With PET-OMat-S (machine-learned potential), we obtain for MoPtNi intermetallic in #44 a min. optical phonon freq. at Γ (imag. as negative) of 129.9 cm^-1.